DFT results

DFT-r2SCAN gives PdTl in P2_13, no. 198 a theoretical density of 13.22 g/cm^3, a cohesive energy of the solid of 3.26 eV atom⁻¹ and a DOS at the Fermi level of 0.341 per eV per atom. r2SCAN+rVV10 gives ZrSiSe4 in P63/mmc a theoretical density of 4.67 g/cm^3, a formation energy with respect to competing phases of 187 meV/atom and a cohesive energy of the solid of 4.45 eV atom⁻¹. DFT-r2SCAN predicts that Ga2B3 in C2/m has a theoretical density of 4.75 g/cm^3, a formation energy with respect to competing phases of 66 meV/atom, a cohesive energy of the solid of 4.78 eV atom⁻¹ and a DOS at the Fermi level of 0.11 per eV per atom. DFT-HSE06 predicts that NbV7O8 in Cmm2, no. 35 has a theoretical density of 5.97 g/cm^3 and a formation energy with respect to competing phases of 110 meV/atom. DFT-r2SCAN predicts that V2CoGeSb in P-6m2, no. 187 has a theoretical density of 7.40 g/cm^3, a formation energy with respect to competing phases of 112 meV/atom, a cohesive energy of the solid of 4.31 eV atom⁻¹ and a DOS at the Fermi level of 1.13 per eV per atom. r2SCAN+rVV10 predicts that CoNi2Zn2P2S2 in Amm2 has a theoretical density of 5.26 g/cm^3, a formation energy with respect to competing phases of 169 meV/atom, a cohesive energy of the solid of 4.05 eV atom⁻¹ and a DOS at the Fermi level of 0.25 per eV per atom. DFT-r2SCAN predicts that Al3NbO6 in Cmcm, no. 63 has a theoretical density of 4.52 g/cm^3, a formation energy with respect to competing phases of 53 meV/atom and a cohesive energy of the solid of 6.50 eV atom⁻¹. r2SCAN+rVV10 gives LaAlSiS5 in P21/c a theoretical density of 3.14 g/cm^3, a formation energy with respect to competing phases of 27 meV/atom and a cohesive energy of the solid of 5.00 eV atom⁻¹. DFT-r2SCAN predicts that LaRuB in Pnma has a theoretical density of 7.07 g/cm^3, a cohesive energy of the solid of 5.82 eV atom⁻¹ and a DOS at the Fermi level of 0.542 per eV per atom. r2SCAN+rVV10 predicts that YAl3S6 in P-31m, no. 162 has a theoretical density of 2.69 g/cm^3, a formation energy with respect to competing phases of 80 meV/atom and a cohesive energy of the solid of 4.88 eV atom⁻¹. r2SCAN+U+rVV10 gives rhombohedral FeF3 in R-3c, no. 167 a theoretical density of 3.87 g/cm^3. Experiment gives it a density of 3.52 g/cm³ (D0_12). DFT-r2SCAN gives ZrGe7 in Cmcm, no. 63 a theoretical density of 5.87 g/cm^3, a formation energy with respect to competing phases of 120 meV/atom, a cohesive energy of the solid of 4.22 eV atom⁻¹ and a DOS at the Fermi level of 0.18 per eV per atom. DFT-r2SCAN gives Tl3LuCd4Zn6Mn2Sc2S18 in R-3m, no. 166 a theoretical density of 4.94 g/cm^3, a formation energy with respect to competing phases of 27 meV/atom, a cohesive energy of the solid of 3.68 eV atom⁻¹ and a DOS at the Fermi level of 0.00 per eV per atom. r2SCAN+U gives LaMnRhO4 in Pnma, no. 62 a theoretical density of 7.03 g/cm^3 and a formation energy with respect to competing phases of 164 meV/atom. r2SCAN+U gives CuMgO2 in I4_1/amd, no. 141 a theoretical density of 5.15 g/cm^3. DFT-r2SCAN predicts that Al2WO6 in P-31m, no. 162 has a theoretical density of 6.63 g/cm^3, a formation energy with respect to competing phases of 32 meV/atom and a cohesive energy of the solid of 6.40 eV atom⁻¹.